DFT results

At the DFT (r2SCAN) level, Zr4Si3Sb5 (P-4m2) shows a density of states at the Fermi level of 0.29 per eV per atom.
According to DFT (r2SCAN), PdBiSb (P213) has a Sb 5s orbital occupancy per atom of 1.7, an antimony 5s band centre (filled states only, Fermi level at zero) of -9.16 eV, a Sb 5p orbital occupancy per atom of 3.3 and an antimony 5p band centre (filled states only, Fermi level at zero) of -2.93 eV.
According to r2SCAN+rVV10, Ba4HfP4 (P-43n) has a Ba 5p orbital occupancy per atom of 6.0, an occupied Ba 5p band center relative to the valence band maximum of -12.89 eV, a Hf 5d orbital occupancy per atom of 3.1, a P 3p orbital occupancy per atom of 4.6 and an occupied P 3p band center relative to the valence band maximum of -1.10 eV.
At the DFT (r2SCAN) level, LaCe2YP4 (P2/m) shows a formation energy of -1.8 eV/atom.
At the DFT (r2SCAN) level, SrZn3 (Pmmn) shows a shortest Zn–Zn bond length of 2.57 Å and a dNN(Sr–Zn) of 3.32 Å.
At the DFT (r2SCAN) level, Pt2AuIn2 (Immm) shows an average volume per atom of 19 Å3/atom.
At the DFT (r2SCAN) level, AgCu2TaS4 (I-42m) shows a bulk modulus divided by modulus of rigidity of 4.10, a speed of longitudinal sound waves of 4.22 km/s, a S-wave velocity VS of 1.81 km/s, an average acoustic velocity of 2.04 km/s, a Debye temperature of 224 K and a κL,min of 0.59 W m-1 K-1.
According to DFT (r2SCAN), V2Rh3Pt3 (Pmmm) has a V-3d N(EF) per eV per V atom of 1.39, a Rh-4d N(EF) per eV per Rh atom of 0.92 and a Pt-5d N(EF) per eV per Pt atom of 0.62.
At the DFT (r2SCAN) level, KNaWO2F4 (P4/nmm) shows a convex hull distance ΔE_hull of 148 meV per atom, a cohesive energy (E_coh) of 4.83 eV/atom, a mass density of 3.98 g cm⁻³ and a formation energy E_f calculated with spin–orbit coupling (SOC) of -2.699 eV/atom.
At the r2SCAN + SOC level, In2GaI3 (Immm) shows a SOC-induced valence-band spin splitting of 0.00 meV, a valence-band spin-splitting coefficient α of 0.00 eV Å, a SOC-induced conduction-band spin splitting of 0.00 meV and a SOC-induced spin-splitting parameter α (conduction band) of 0.00 eV Å.
At the hybrid DFT (HSE06) level, C10H9BrRu (P21/m) shows a calculated band gap of 5.1 eV.
According to DFT (r2SCAN), LaAg2Al4 (Cmmm) has a dNN(Ag–Al) of 2.58 Å and a dNN(La–Ag) of 3.44 Å.
According to DFT (r2SCAN), Y2V3Ge4 (P21/c) has a total magnetic moment per atom of 0.0 μB per atom.
According to DFT (r2SCAN), Cs3(NH3)4F3 (I-43d) has a F 2p orbital occupancy per atom of 5.8 and an occupied F 2p band center relative to the valence band maximum of -1.27 eV.
At the DFT (r2SCAN) level, La2MgP2 (P4/mbm) shows an average volume per atom of 24 Å3/atom.
At the r2SCAN+rVV10 level, CsH (Pm-3m) shows a bulk modulus of 16 GPa. Experimentally, it has a bulk modulus of 14.2 GPa (8-coordinate, high-pressure phase).
At the DFT (r2SCAN) level, TiFeRhGe (F-43m) shows an ε″ (interband, 3 eV) of 23 and an ε″ (interband, 5 eV) of 12.
At the r2SCAN+rVV10 level, KC2N2I (C2/m) shows a calculated direct band gap with SOC of 4.66 eV.
At the DFT (r2SCAN) level, Ti5NbSn2 (I4/mmm) shows a ρλ along the worst axis of 22.8 ×10⁻¹⁶ Ω m² and a current spin polarization of 1 %.
According to DFT (r2SCAN), Li15MgCd4 (P4/mmm) has an average volume per atom of 19 Å3/atom.
According to DFT (r2SCAN), ScMg3Zr2 (C2/m) has a Sc 3d orbital occupancy per atom of 2.0, a scandium 3d band centre (filled states only, Fermi level at zero) of -1.03 eV, a Zr 4d orbital occupancy per atom of 3.3 and a zirconium 4d band centre (filled states only, Fermi level at zero) of -1.29 eV.
At the r2SCAN+rVV10 level, La4Bi2AsN2 (C2/m) shows a G of 20.0 GPa, a Young modulus of 51.1 GPa, a transverse contraction ratio of 0.28, a mass density of 6.48 g cm⁻³, an inverse volume compressibility of 36.0 GPa and a universal anisotropy index (5G_V/GR + KV/KR − 6) of 1.7.
According to DFT (r2SCAN), Ca2Ir3Ga9 (C2/c) has an average volume per atom of 17 Å3/atom.
At the DFT (r2SCAN) level, 119Sn Mössbauer spectroscopy of ScTaPt2Sn2 (Pmn21) shows an average Mössbauer isomer shift (IS) referenced to CaSnO3 or SnO2 of 1.46 mm/s.
According to DFT (r2SCAN), CaTa4S8 (P63/mmc) has a solar absorptance of an opaque sample of 70 %, a T_vis of a 10 nm film of 63 %, a width of the hyperbolic region of 0.70 eV and an average interband contribution to Im(ε) in the 800–2500 nm range of 2.2.
At the DFT (r2SCAN) level, Ca3PtAl3Ge2 (P-62m) shows a dNN(Pt–Al) of 2.70 Å, a dNN(Al–Ge) of 2.75 Å and a dNN(Ca–Pt) of 2.96 Å.
At the r2SCAN+U shifted to the HSE06 gap level, MgNi(TeO3)2 (C2/c) shows a refractive index at 589 nm for light polarized along b of 2.17, a n at 589 nm along the indicatrix axis 18° from the crystallographic c axis of 2.20 and an index of refraction at 589 nm along a principal axis tilted 14° from a of 2.31.
According to DFT (r2SCAN), LaAuOS (P21) has an Eg (r2SCAN, no SOC) of 2.47 eV.
At the r2SCAN+rVV10 level, Cs2SrBr4 (Cmce) shows a main component Vzz of the EFG tensor at Cs of 2.09 ×10²¹ V/m², a quadrupole asymmetry parameter for cesium of 0.75, a Cs quadrupolar coupling magnitude of 0.173 MHz, a position of the highest-frequency peak in the cesium NQR spectrum of 0.035 MHz, a main component Vzz of the EFG tensor at Sr of 2.42 ×10²¹ V/m² and a quadrupole asymmetry parameter for strontium of 0.49.
According to DFT (r2SCAN), Ag5Al (Cm) has an average net Bader charge per Ag atom of -0.19 e and an average net Bader charge per Al atom of 0.95 e.
According to DFT (r2SCAN), CaNiGeSi2 (I4mm) has a small-sphere absorption in water over the 400–700 nm range of 12 μm²/μm³ and a small-sphere absorption in water over the 700–1350 nm range of 5.2 μm²/μm³.
According to r2SCAN+U+rVV10 shifted to the HSE06 gap, Cs2VCl3F (Immm) has a n∞ of 1.68, an electronic dielectric constant of 2.83, a n at 589 nm of 1.70, an optical anisotropy Δn in the long-wavelength limit of 0.048, a birefringence at 589 nm of 0.053 and a Vd of 50.